Experiment gives the (110) surface of GaAs (F-43m) an electron affinity of 4.07 eV (single crystal, (110) face, photoelectric threshold minus gap). With PBE+D3(BJ), we obtain for the (110) surface of zinc-blende GaAs in F-43m (18.4 Å film) an electron affinity (EA) of 4.02 eV. With PBEsol, we obtain for a two-dimensional crystal of monoclinic AsNbS$_{4}$ in No. 8 (1 layer) (remark: doubtful) a density of states within about 0.2 eV of the Fermi energy of 0.146 states/eV per atom. With PBE, we obtain for the (100) surface of ZrTiO4 in Pmma (7.8 Å film) an electron affinity (EA) of 4.14 eV. With PBE, we obtain for the (0001) face of trigonal Co$_{2}$Fe in No. 164 (18.5 Å film) an E$_{surf}$ of 2.25 J/m2. Calculations on a sheet of Mg2CaCl6 in C2/m (1 layer) with PBEsol+D3(BJ) yield an E$_{vac}$ − E$_{VBM}$ of 8.41 eV. With HSE06@PBE, we obtain for a nitrogen atom occupying an oxygen lattice site in monoclinic NaO$_{4}$I in No. 15 (1 in 16) a calculated largest E$_{g}$ near the Fermi energy of 2.556 eV, a calculated ε(lowest unoccupied) − ε(highest occupied) of 2.556 eV, a total spin moment per cell of 1 Bohr magnetons and a maximum local spin moment of 0.297 Bohr magnetons. Calculations on the (10$\bar{1}$0) face of trigonal Ga$_{2}$InScO$_{6}$ in No. 164 (5.7 Å film) with PBEsol yield an E$_{surf}$ of 0.88 J/m2. With PET-OMAD-S+D3(BJ) (machine-learned potential), we obtain for a two-dimensional crystal of 1T-HfSe$_{2}$ in No. 164 (5 layers) a cleaving energy of 0.75 J/m2. Calculations on monoclinic NbTaV$_{2}$O$_{8}$ in No. 6 with LDA yield a calculated density of 6.633 g cm⁻³, an avg. NN distance r$_{NN}$ of 1.909 Å, a unit cell dimension a of 4.627 Å, a cell parameter along the b axis of 2.939 Å, a c of 9.275 Å and a conventional-cell β of 90.18 °. Calculations on a two-dimensional crystal of orthorhombic PbI$_{2}$ in No. 64 (1 layer) with HSE06@PBE yield an E$_{vac}$ − E$_{VBM}$ of 6.80 eV. Calculations on the (11-20) surface of CuPt-ordered InAlP2 in R3m (8.0 Å film) with PBE0@PBE yield an E$_{vac}$ − E$_{VBM}$ of 6.30 eV. Calculations on the (110) surface of CoFe in Pm-3m (5.9 Å film) with PBE yield a density of states within about 0.2 eV of the Fermi energy of 0.782 states/eV per atom, a spin polarisation in the vicinity of the Fermi level of -51.55 % and a maximum local spin moment of 2.757 Bohr magnetons.